Calculated properties

Compound	Space group	Case	Functional	Remark	Result
MgZr3Au2NiAl2	Amm2	-	DFT (r2SCAN)	-	theoretical density 8.200 g cm⁻³; mean nearest-neighbour distance 2.638 Å; length of lattice vector a 4.098 Å; b-axis lattice constant 11.67 Å; c lattice constant 6.813 Å; Au-site bond length averaged over the 9 nearest neighbours 2.825 Å
ZrCu2Ni2Ga	Imm2	-	DFT (PBEsol)	without LO-TO splitting	maximum zone-center phonon frequency (no LO-TO splitting) 375 cm-1
infinite-layer CaCuO2	-	+1.6% (110) biaxial strain, out-of-plane dimension fixed	DFT (r2SCAN)	-	mean nearest-neighbour distance 2.077 Å; shortest bond length from Cu to its first coordination sphere 1.932 Å; largest Cu–ligand distance in the first coordination shell 1.932 Å
MoV2S6	R-3	under uniaxial strain of +2.4% in the [11-20] direction	rVV10	without LO-TO splitting	maximum zone-center phonon frequency (no LO-TO splitting) 405 cm-1
Ba2PbF6	Immm	-	WC	-	volume per atom 18.8 Å^3/atom
Mg2HgN2	C2/m	-	DFT-LDA	doubtful: it includes the strain energy of another functional's geometry	enthalpy of formation -0.38 eV atom⁻¹
Ca2SiAl	Cmcm	-	DFT (r2SCAN)	-	DOS within ~0.2 eV of EF 0.487 states/eV per atom
MgSnO3	P2_1/m	ε_biax = +3% in the (001) plane	rVV10	without LO-TO splitting	maximum zone-center phonon frequency (no LO-TO splitting) 685 cm-1
CdMg3SeTe3	R3m	pressurized to 2 GPa	DFT (PBEsol)	-	lowest ω_opt(Γ) (< 0 if imaginary) 23.44 cm-1
PtPdNi2Si2	P4mm	-	rev-vdW-DF2	-	enthalpy of formation -0.65 eV atom⁻¹
Sr2Ca4TeSe5	C2/m	-	optB88-vdW	-	harmonic average of the effective mass of holes over crystal directions 0.432 m₀
Ba2CN2BrI	Cm	-	MACE-MPA-0+D3(BJ) (machine-learned potential)	-	lowest ω_opt(Γ) (< 0 if imaginary) 51.62 cm-1
monoclinic Cu2GeS3	Cc	ε_biax = +1.5% in the (010) plane	DFT (PBEsol)	-	lowest ω_opt(Γ) (< 0 if imaginary) 68.13 cm-1
AuAg4In	Pm	-	PET-OMat-S (machine-learned potential)	-	ω_max(Γ) of the simulation cell 163.4 cm-1
Co4ZrTaSi4	Cmmm	-1.6% biaxial strain in the (001) plane	DFT (r2SCAN)	-	volume per atom 12.6 Å^3/atom
K2LiBi	Cmcm	-	DFT (PBEsol)	-	volume per atom 36.4 Å^3/atom